{"formula": "Cs2HgS2", "sg": "Pbam", "xc": "r2SCAN+rVV10", "Cs 5p electron count per atom (filled states)": 6.0, "Cs 5p-band center vs. VBM (occupied states) [eV]": -7.84, "Hg 5d electron count per atom (filled states)": 9.9, "Hg 5d-band center vs. VBM (occupied states) [eV]": -6.57, "S 3p electron count per atom (filled states)": 5.2, "S 3p-band center vs. VBM (occupied states) [eV]": -1.05}